DFT results

pristine MgO(100) surface, ligand transfer O* + COCl2 → O-COCl* + Cl*, which hands Cl to a top Mg atom (originally bonded to 5 O), surface unit cell of 1.41 nm²
functional: ωB97M-V//r2SCAN+rVV10
remark: not checked against measurements
adsorption energy before reaction (negative if bound): -0.51 eV
reaction energy (from the separated reactants to the product): -1.57 eV

amorphous SiO2 with 4.1 F per nm², etch step (*O)2SiF2 + H(g) → (*O)SiHF2 + *O• (H• breaking the Si-O back bond, from the Si side), at a site with one Si that starts bonded to F at 1.56, F at 1.58, O at 1.60 and O at 1.61 Å, whose 1.60 Å bond breaks, 1.45 nm² cell
functional: HSE06-D3(BJ)//r2SCAN+rVV10 with a ωB97M-V cluster correction
remark: not checked against measurements; one patch of a glass that a learned potential made; one site of one small amorphous model; the surface is metastable, as it has a lower form
adsorption energy before reaction (negative if bound): -0.03 eV

(100) LiF, ligand transfer F* + SiCl(CH3)3 → Cl* + SiF(CH3)3, which hands Cl to a top Li atom (originally bonded to 5 F), surface unit cell of 1.18 nm²
functional: r2SCAN+rVV10
remark: not checked against measurements
adsorption energy before reaction (negative if bound): -0.36 eV
reaction energy (from the separated reactants to the adsorbed products, before desorption): 0.45 eV
reaction energy (from the separated reactants to the separated products, in the surface's lowest form found): -0.10 eV

Cl-covered Si0.5Ge0.5(100) surface (2×1, 1 Cl on each dimer atom), etch step H(g) → H (on the site's neighbour Ge), with the surface's Si-Ge parted (the first reaction of H• near the Si-Ge back bond of (*Ge)2SiCl2; once the site has reacted with 1 Cl2), near the site: one Ge that starts bonded to Si at 2.37, Si at 2.39, Si at 2.42 and Ge at 2.47 Å, 1.22 nm² cell
functional: HSE06-D3(BJ)//r2SCAN+rVV10
remark: not checked against measurements; includes the strain of a crowded layer; one random arrangement of the alloy
adsorption energy before reaction (negative if bound): -0.02 eV
reaction energy (from the separated reactants to the product): -1.02 eV

bare InP(110), etch step CH2F2(g) → CH2F (on 1 P) + F (on 1 In) (CH2F2 breaking its C-F bond), 1.47 nm² cell
functional: ωB97M-V//r2SCAN+rVV10
remark: not checked against measurements
adsorption energy before reaction (negative if bound): -0.43 eV
reaction energy (from the separated reactants to the product): -1.07 eV

Cl-passivated Ge(110), reaction Si2H6(g) + Cl* → SiH3* + SiH3Cl(g) (exchange with a surface group; the two bonds swap partners) at a surface Ge atom, surface cell area 1.36 nm²
functional: HSE06-D3(BJ)//r2SCAN+rVV10
remark: not checked against measurements; includes the strain of a crowded layer
adsorption energy before reaction (negative if bound): -0.29 eV
reaction energy (from the separated reactants to the separated products): -0.80 eV

hydroxylated α-Al2O3(0001), with 15.3 bridging OH per nm², reaction O-BCl2* + H2O → O-BCl(OH)* + HCl (co-reactant's ligand exchange; following O-H* + BCl3 → O-BCl2* + HCl; the grafted B is bonded to one O of the surface), 1.37 nm² surface cell
functional: r2SCAN+rVV10
remark: not checked against measurements
adsorption energy before reaction (negative if bound): -0.72 eV
reaction energy (from the separated reactants to the separated products): -0.65 eV
reaction energy (from the separated reactants to the separated products, at the best site found): -0.74 eV
reaction energy (from the separated reactants to the adsorbed products, before desorption): -1.13 eV
desorption energy of the gaseous product: 0.48 eV

amorphous Si3N4 with 4.3 F and 4.3 NH per nm², etch step (*N)2SiF2 + Cl(g) → (*N)SiClF2 + *N• (Cl• breaking the Si-N back bond, from the Si side; once the site has reacted with 1 HF), starting geometry around one Si atom: Si-F bonds of 1.58 and 1.58 Å, Si-N bonds of 1.73 and 1.74 Å, in a cell of 1.16 nm²
functional: HSE06-D3(BJ)//r2SCAN+rVV10
remark: not checked against measurements; one patch of a glass that a learned potential made; one site of one small amorphous model; the surface is metastable, as it has a lower form; without the halogen atom's spin-orbit coupling
adsorption energy before reaction (negative if bound): -0.87 eV
reaction energy (from the separated reactants to the product, at the best site found): -0.67 eV

hydroxylated m-ZrO2(001) slab carrying 7.5 bridging OH groups per square nanometre, reaction O-H* + InMe3 → O-InMe2* + CH4 (first ligand exchange), 1.07 nm² surface cell
functional: RPBE//r2SCAN+rVV10
remark: not checked against measurements
adsorption energy before reaction (negative if bound): 0.25 eV
reaction energy (from the separated reactants to the separated products): -1.12 eV
reaction energy (from the separated reactants to the separated products, at the best site found): -1.02 eV
reaction energy (from the separated reactants to the adsorbed products, before desorption): -0.97 eV
desorption energy of the gaseous product: -0.15 eV

(111) surface of silicon with every outermost atom terminated by a single hydrogen atom, etch step (*Si)3Si(CH3) + HF(g) → (*Si)2SiF(CH3) + *SiH (HF breaking the Si-Si back bond), 1.15 nm² supercell
functional: rev-vdW-DF2//r2SCAN+rVV10
remark: not checked against measurements
adsorption energy before reaction (negative if bound): -0.16 eV
reaction energy (from the separated reactants to the product): -0.11 eV

otherwise uncovered (10-10) surface of InN, reaction Al(CH3)3(g) + NH2* → NH(Al(CH3)2)* + CH4(g) (exchange with a surface group; the two bonds swap partners) at a surface In atom, neighbouring N capped by H, 1.61 nm² simulation cell
functional: rev-vdW-DF2//r2SCAN+rVV10
remark: not checked against measurements; the surface rearranged as it relaxed
adsorption energy before reaction (negative if bound): -2.38 eV
reaction energy (from the separated reactants to the separated products): -2.31 eV
reaction energy (from the separated reactants to the adsorbed products, before desorption): -2.50 eV
desorption energy of the gaseous product: 0.19 eV

diamond(100)-2×1 with two H per surface dimer, one on each atom, etch step (*C)2(*CH)CH + I(g) → (*C)2(*CH)C• + HI(g) (I• taking H), surface unit cell of 1.01 nm²
functional: rev-vdW-DF2//r2SCAN+rVV10
remark: not checked against measurements; the gas has taken charge in one state, which semilocal DFT tends to put too low; without the halogen atom's spin-orbit coupling
adsorption energy before reaction (negative if bound): -0.62 eV

tetragonal SrTiO3(001) exposing a bare TiO2 surface plane, etch step Br2(g) → Br (on 1 O) + Br (on 1 Ti) (Br2 breaking its Br-Br bond), surface unit cell of 1.21 nm²
functional: RPBE//r2SCAN+rVV10
remark: not checked against measurements
adsorption energy before reaction (negative if bound): -0.19 eV
reaction energy (from the separated reactants to the product): 0.11 eV

hydroxylated rutile SnO2(110), with 4.7 terminal OH and 4.7 bridging OH per nm², reaction O-H* + WF6 → O-WF5* + HF (first ligand exchange), 1.29 nm² cell
functional: r2SCAN+rVV10
remark: not checked against measurements; other bonds change too; sensitive to the slab's thickness
adsorption energy before reaction (negative if bound): -0.87 eV

otherwise H-covered 2×1 surface of 3C-SiC(001), reaction N2(g) → N2* (addition to dangling bonds; one N atom bonds to each site) at the two atoms of one dimer (bare Si and bare Si), surface cell area 1.52 nm²
functional: r2SCAN+rVV10
remark: not checked against measurements; one of the step's bonds has already formed
adsorption energy before reaction (negative if bound): -0.27 eV

bare GaAs(001)-c(4×4) (β structure), reaction NH3(g) → NH2* + H* (dissociative adsorption) at the two atoms of one dimer (bare As and bare As), dimer at the centre of its block, simulation cell of 1.28 nm²
functional: RPBE//r2SCAN+rVV10
remark: not checked against measurements
adsorption energy before reaction (negative if bound): 0.02 eV